Mg2PbPBr3 (space group P4/mmm) was studied in PET-OMAD-S (machine-learned potential), where its bulk modulus equals 43 GPa.
Within r2SCAN, wurtzite InN (space group P63mc, hexagonal) is found to have a bulk modulus of 140 GPa. Measurements on InN (P63mc) find a bulk modulus of 125.5 GPa (wurtzite, fitted with unusually high pressure derivative 12.7, angle-dispersive X-ray diffraction).
Within BLYP, CIn2SV (space group P-6m2, hexagonal) is found to have a bulk modulus of 58 GPa.
Sb2Te3 (space group R-3m, rhombohedral) was studied in optB88-vdW, where its bulk modulus equals 18 GPa. When it is measured, the bulk modulus is 44.8 GPa (single crystal).
Within BLYP, rock-salt ZrN (space group Fm-3m) is found to have a bulk modulus of 230 GPa. When it is measured, the bulk modulus is 249 GPa (cubic rocksalt).
S2SeSn2Te (space group P3m1, trigonal) was studied in PBE+D3, where its bulk modulus equals 29 GPa.
S6SeZn7 (space group Imm2, orthorhombic) was studied in Stillinger-Weber (force field), where its bulk modulus equals 80 GPa.
Within PBEsol, CuO2Zn (space group P3m1, trigonal) is found to have a bulk modulus of 147 GPa.